Calculated properties

With DFT (PBEsol), we obtain for the (001) surface of bcc Fe (Im-3m) (5.7 Å film) (remark: doubtful: it includes the strain energy of another functional's geometry) a surface energy of 3.06 J/m2. In the lab, Fe (bcc, Im-3m) shows a mean surface energy of 2.1 J/m².

Calculations on the (11-20) surface of 2H-SiC (P63mc) (7.7 Å film, hydrogen-capped) with MACE-MPA-0 (machine-learned potential) yield a surface energy referenced to the bulk and molecular H2 of -0.368 J/m2.

Calculations on the (001) surface of PdNi (Pmmn) (5.4 Å film) with vdW-DF-cx (remark: doubtful: it includes the strain energy of another functional's geometry) yield a surface energy of 2.23 J/m2.

With r2SCAN meta-GGA, we obtain for a neutral tantalum vacancy defect (site 4 of 4) in Ta5NbN6 (Cm) (24-atom host supercell) (remark: doubtful) a density of states N(E) averaged over approximately EF ± 0.4 eV of 0.227 states/eV per atom.

Calculations on neutral oxygen at an interstitial site in GeSi7 (R3m) (32-atom host supercell) with GFN1-xTB (tight binding) yield a theoretical max. energy gap near EF of 0.254 eV and a theoretical occupied-unoccupied gap of 0.254 eV.

Calculations on Ga3As2Sb (P3m1) with DFT (PBEsol) yield a formation energy of -0.22 eV/atom.

With PBE0, we obtain for N substituting for O (site 2 of 2) in ZnFe2HfO6 (R3) (1 in 24) a theoretical max. energy gap near EF of 2.573 eV, a theoretical occupied-unoccupied gap of 2.573 eV, a net spin magnetization integrated over the cell of 1 Bohr magnetons and a maximum site-projected spin moment of 3.966 Bohr magnetons.

Calculations on the (001) surface of YP (Fm-3m) (11.2 Å film) with DFT (PBEsol) yield a vacuum work function of 4.06 eV.

With DFT-LDA, we obtain for an atomically thin sheet of Ga6TeSe5 (Cm) (1 layer thick) (remark: doubtful) a VBM depth below vacuum of 5.56 eV.

Calculations on the (11-20) surface of Ir2GaPb (P-6m2) (7.9 Å film) with DFT (PBE) yield a vacuum work function of 4.76 eV.

With PBE0@PBE, we obtain for the (010) face of Al3AsSb2 (Imm2) (12.7 Å thick layer) a theoretical min. direct gap of 2.259 eV.

Calculations on the (110) face of YScInN3 (I4mm) (7.0 Å thick layer) with DFT-LDA yield an electron affinity χ of 3.20 eV.

With DFT (PBEsol), we obtain for the (100) surface of ZrTiSi2 (P21/m) (10.3 Å film) a surface energy of 2.02 J/m2.

With DFT (PBE), we obtain for AgLiCl2 (R-3m) a theoretical energy gap of 2.61 eV.

With DFT (PBE), we obtain for the (11-20) surface of WMoN2 (P63/mmc) (4.3 Å film) a vacuum work function of 4.16 eV.

Calculations on a germanium-on-phosphorus substitution in SD-Li2PNO2 (site fraction 1/6) with r2SCAN meta-GGA yield a substitution energy E_sub of 4.68 eV.

Calculations on an atomically thin sheet of HfTiS4 (C2/c) (thickness of 2 layers) with r2SCAN+D3(BJ) (remark: doubtful) yield an average electron effective mass of 0.58 m₀.

Calculations on the (001) face of HfSnO4 (P2/c) (5.3 Å thick layer) with PBE+rVV10L yield an electron affinity χ of 3.97 eV.

Calculations on MgSiO3 (C2/m) with PBE+D4 (remark: doubtful: it includes the strain energy of another functional's geometry) yield a formation energy of -2.89 eV/atom. In experiments on MgSiO3 (enstatite, Pbca), the formation enthalpy is -1549 kJ/mol (298 K).

With SevenNet-0+D3(BJ) (machine-learned potential), we obtain for the (001) face of rock-salt RbF (11.5 Å thick layer) a surface energy of 0.28 J/m2.

With MACE-MPA-0 (machine-learned potential), we obtain for TaMo2N3 (R32) an incompressibility of 402 GPa.

Calculations on a (110)-oriented film of CoFe (around 12 angstroms thick, outermost iron swapped out for titanium) with r2SCAN meta-GGA (remark: doubtful) yield a density of states at the Fermi level of 0.390 states/eV per atom, a spin polarisation in the vicinity of the Fermi level of 4.63 % and a maximum site-projected spin moment of 3.103 Bohr magnetons.

With DFT-LDA, we obtain for the (110) face of MnRh (Pm-3m) (4.2 Å thick layer) a vacuum work function of 5.01 eV.

With EAM (force field), we obtain for L12 Fe3Ni (Pm-3m) (remark: doubtful: the cell and its end members may not have kept one structure) a ΔE_mix vs. Fm-3m Ni and Fm-3m Fe of -3.229 meV atom⁻¹.